DFT results

* reaction Ru(cymene)(tmm)* + O* → Ru(cymene)* + CH2C(CH2)CH2O* on Ru(0001), cymene: p-cymene, tmm: trimethylenemethane: harmonic transition-state theory on RPBE//rev-vdW-DF2 (remark: the path may rise further; only an estimate, as no saddle converged) log10 of the forward rate constant in s⁻¹ (200 °C, per site at unit coverages) 13.0, log10 of the forward rate constant in s⁻¹ (300 °C, per site at unit coverages) 13.1, log10 of the forward rate constant in s⁻¹ (400 °C, per site at unit coverages) 13.1, log10 of the backward rate constant in s⁻¹ (300 °C, per site at unit coverages) -4.0
* reaction Co(tmeda)* → Co(CH3N(CH3)CH2CHN(CH3)CH3)* + H* on Al/Co-terminated CoAl(110), tmeda: tetramethylethylenediamine: harmonic transition-state theory on rev-vdW-DF2 (remark: this method missed its lab check on barriers; the barrier may be too low, as DFT didn't follow the whole path) log10 of the forward rate constant in s⁻¹ (200 °C) 4.1, log10 of the forward rate constant in s⁻¹ (300 °C) 5.7, log10 of the forward rate constant in s⁻¹ (400 °C) 6.9, log10 of the backward rate constant in s⁻¹ (300 °C, per site at unit coverages) 5.5
* the reaction CHC* → CH* + C* on Al-terminated γ-TiAl(110): harmonic transition-state theory on r²SCAN+rVV10//rev-vdW-DF2 (remark: the same calculation in rev-vdW-DF2 missed its lab check on barriers; the slab's lower magnetic state isn't used) log10 of the forward rate constant in s⁻¹ (200 °C) 3.3, log10 of the forward rate constant in s⁻¹ (300 °C) 5.0, log10 of the forward rate constant in s⁻¹ (400 °C) 6.3, log10 of the backward rate constant in s⁻¹ (300 °C, per site at unit coverages) 2.3
* SiCl$_2$N(CH$_3$)$_2$* → N(CH$_3$)$_2$* + SiCl$_2$* on the Si-terminated (10-11) surface of hexagonal MoSi$_2$: harmonic transition-state theory on optB88-vdW//rev-vdW-DF2 (remark: the same calculation in rev-vdW-DF2 missed its lab check on barriers; no saddle was found on the path) log10 of the forward rate constant in s⁻¹ (200 °C) 9.8, log10 of the forward rate constant in s⁻¹ (300 °C) 10.6, log10 of the forward rate constant in s⁻¹ (400 °C) 11.2, log10 of the backward rate constant in s⁻¹ (300 °C, per site at unit coverages) 8.1
* CHCHC(C)O* + O* -> CCHC(C)O* + OH* on Mo (321): harmonic transition-state theory on optB88-vdW//rev-vdW-DF2 (remark: the same calculation in rev-vdW-DF2 missed its lab check on barriers) log10 of the forward rate constant in s⁻¹ (200 °C, per site at unit coverages) 0.1, log10 of the forward rate constant in s⁻¹ (300 °C, per site at unit coverages) 2.4, log10 of the forward rate constant in s⁻¹ (400 °C, per site at unit coverages) 4.0, log10 of the backward rate constant in s⁻¹ (300 °C, per site at unit coverages) 6.0
* the reaction Mo(NH3)Br2* → Mo(NH2)Br2* + H* on Mo/N-terminated β-Mo2N(001): harmonic transition-state theory on rev-vdW-DF2 (remark: this method missed its lab check on barriers; the barrier may be too low, as DFT didn't follow the whole path) log10 of the forward rate constant in s⁻¹ (200 °C) 2.8, log10 of the forward rate constant in s⁻¹ (300 °C) 4.5, log10 of the forward rate constant in s⁻¹ (400 °C) 5.7, log10 of the backward rate constant in s⁻¹ (300 °C, per site at unit coverages) 0.8
* Ni(CH$_2$CHCH$_2$)$_2$* → Ni(CH$_2$CHCH$_2$)* + CH$_2$CHCH$_2$* reaction on nickel-terminated δ-Ni$_2$Si(100) (axes b < a < c): harmonic transition-state theory on rev-vdW-DF2 (remark: this method missed its lab check on barriers) log10 of the forward rate constant in s⁻¹ (200 °C) 11.5, log10 of the forward rate constant in s⁻¹ (300 °C) 11.8, log10 of the forward rate constant in s⁻¹ (400 °C) 12.0, log10 of the backward rate constant in s⁻¹ (300 °C, per site at unit coverages) 6.7, log10 of the reaction probability per collision from the gas (300 °C) 0.0
* the reaction Al(acac)* → Al* + acac* on Al/Ni-terminated NiAl(110), acac: acetylacetonate: harmonic transition-state theory on r²SCAN+rVV10//rev-vdW-DF2 (remark: the same calculation in rev-vdW-DF2 missed its lab check on barriers) log10 of the forward rate constant in s⁻¹ (200 °C) -8.7, log10 of the forward rate constant in s⁻¹ (300 °C) -4.9, log10 of the forward rate constant in s⁻¹ (400 °C) -2.2, log10 of the backward rate constant in s⁻¹ (300 °C, per site at unit coverages) 10.0
* loss of one Cl atom from adsorbed Nb(CH$_3$)$_2$Cl to the surface, forming Nb(CH$_3$)$_2$* and Cl*, on Si-terminated NbSi$_2$(10-12): harmonic transition-state theory on r²SCAN+rVV10//rev-vdW-DF2 (remark: the same calculation in rev-vdW-DF2 missed its lab check on barriers; the surface itself rearranges) log10 of the forward rate constant in s⁻¹ (200 °C) 4.6, log10 of the forward rate constant in s⁻¹ (300 °C) 6.2, log10 of the forward rate constant in s⁻¹ (400 °C) 7.3
* loss of one H atom from adsorbed AlHF to the surface, forming AlF* and H*, on Al-terminated RuAl(100): harmonic transition-state theory on rev-vdW-DF2 (remark: this method missed its lab check on barriers) log10 of the forward rate constant in s⁻¹ (200 °C) 5.0, log10 of the forward rate constant in s⁻¹ (300 °C) 6.4, log10 of the forward rate constant in s⁻¹ (400 °C) 7.4, log10 of the backward rate constant in s⁻¹ (300 °C, per site at unit coverages) 10.9
* loss of one H atom from adsorbed CCHCHC(CH)CHC to the Rh(111) surface, leaving CCHCHC(C)CHC* and H*: harmonic transition-state theory on r²SCAN+rVV10//rev-vdW-DF2 (remark: the same calculation in rev-vdW-DF2 missed its lab check on barriers; the slab's lower magnetic state isn't used) log10 of the forward rate constant in s⁻¹ (200 °C) 10.0, log10 of the forward rate constant in s⁻¹ (300 °C) 10.7, log10 of the forward rate constant in s⁻¹ (400 °C) 11.1, log10 of the backward rate constant in s⁻¹ (300 °C, per site at unit coverages) 7.8
* the reaction CH2NH* → CHNH* + H* on W(110): harmonic transition-state theory on optB88-vdW//rev-vdW-DF2 (remark: the same calculation in rev-vdW-DF2 missed its lab check on barriers) log10 of the forward rate constant in s⁻¹ (200 °C) 10.6, log10 of the forward rate constant in s⁻¹ (300 °C) 11.1, log10 of the forward rate constant in s⁻¹ (400 °C) 11.5, log10 of the backward rate constant in s⁻¹ (300 °C, per site at unit coverages) 4.8, log10 of the reaction probability per collision from the gas (300 °C) 0.0
* reaction IrCp(CO)2* + O* → Ir(CO)2* + cyclo[CH(O)CHCHCHCH]* on Ir(111): harmonic transition-state theory on rev-vdW-DF2 (remark: this method missed its lab check on barriers; the saddle is only one stage's, and another may be higher; DFT didn't follow the whole path) log10 of the forward rate constant in s⁻¹ (200 °C, per site at unit coverages) -2.3, log10 of the forward rate constant in s⁻¹ (300 °C, per site at unit coverages) 0.5, log10 of the forward rate constant in s⁻¹ (400 °C, per site at unit coverages) 2.4, log10 of the backward rate constant in s⁻¹ (300 °C, per site at unit coverages) 2.2
* cyclo[C(CH$_2$CH$_3$)(SiH)CHCHCHCH]* → cyclo[C(CH$_2$CH$_3$)(Si)CHCHCHCH]* + H* on CsCl-type RuSi(110) with mixed Ru/Si termination: harmonic transition-state theory on optB88-vdW//rev-vdW-DF2 (remark: the same calculation in rev-vdW-DF2 missed its lab check on barriers) log10 of the forward rate constant in s⁻¹ (200 °C) 7.1, log10 of the forward rate constant in s⁻¹ (300 °C) 8.2, log10 of the forward rate constant in s⁻¹ (400 °C) 9.0, log10 of the backward rate constant in s⁻¹ (300 °C, per site at unit coverages) 10.4
* reaction Al(CH3)(Cp)* → Al(Cp)* + CH3* on Al-terminated Al3Ta(110): harmonic transition-state theory on rev-vdW-DF2 (remark: this method missed its lab check on barriers) log10 of the forward rate constant in s⁻¹ (200 °C) 8.0, log10 of the forward rate constant in s⁻¹ (300 °C) 8.9, log10 of the forward rate constant in s⁻¹ (400 °C) 9.5, log10 of the backward rate constant in s⁻¹ (300 °C, per site at unit coverages) 9.8
* reaction tmm* → CH2C(CH)CH2* + H* on N-terminated ε-TaN(10-11), tmm: trimethylenemethane: harmonic transition-state theory on r²SCAN+rVV10//rev-vdW-DF2 (remark: the same calculation in rev-vdW-DF2 missed its lab check on barriers) log10 of the forward rate constant in s⁻¹ (200 °C) 4.1, log10 of the forward rate constant in s⁻¹ (300 °C) 5.6, log10 of the forward rate constant in s⁻¹ (400 °C) 6.7, log10 of the backward rate constant in s⁻¹ (300 °C, per site at unit coverages) 2.2